Simulation summary

* SnHg2GeAs4 in I-4, no. 82: LDA highest phonon frequency at q = 0 for the cell used in the calculation 251.2 cm^-1
* GaIn2Na3O6 in P-31m, no. 162, +2% uniaxial strain along [0001]: r2SCAN+rVV10+SOC calculated smallest valence-to-conduction band gap at the same k-point 2.810 eV
* Fe2BaPAs in I4mm, no. 107, -0.75% uniaxial strain along [100]: r2SCAN minimum optical phonon frequency ω_min at the Γ point (imaginary modes negative) 95.67 cm^-1
* SnZrS2Se2 in C2/m, no. 12: r2SCAN+rVV10 volume 24 Å^3/atom